With r²SCAN, we obtain for hafnon (hafnium orthosilicate) a net magnetization of 0.00 μB per atom. With HSE06, we obtain for zinc-blende BeS (space group F-43m) (temperature: 300) a HSE06 κph(300 K) along the crystallographic c axis from the Peierls–Boltzmann equation of 168.79 W/(m K). Calculations on Mg2Pd5Te (space group Pbam) with r²SCAN yield a shear modulus of 30 GPa and a Young's modulus (Y) of 84 GPa. Calculations on K2SiN2 (space group Ibam) with r²SCAN yield a maximum directional lattice thermal conductivity at 300 K from the Boltzmann transport equation with r2SCAN of 18.28 W/(m K). With r2SCAN+rVV10, we obtain for 1T-cobalt ditelluride a ρ_calc of 7.74 g cm⁻³, an energy relative to the most stable decomposition products of 21 meV per atom, an E_coh per atom of 3.50 eV/atom and a density of states at the Fermi energy of 0.45 per eV per atom. Measurements on CoTe2 (marcasite, Pnnm) find a density of 8 g/cm³ (from X-ray cell) and a cohesive energy of 3.1 eV per atom (atomization enthalpy at 298 K, emf cell). Calculations on the (20-3) surface of InGaSnO5 (space group P2/m) with r²SCAN (remark: may be polar) yield an E_surf of 1.07 J/m². With r2SCAN+rVV10, we obtain for Hf2TiO6 (space group Pbcn) a net magnetization of 0.00 μB per atom. With HSE06, on the structure from r2SCAN, of the electrons alone, at long wavelengths, we obtain for La3Sc2Ga3O12 garnet a refractive index from the HSE06 hybrid functional of 1.942 and a HSE06 birefringence of 0.000.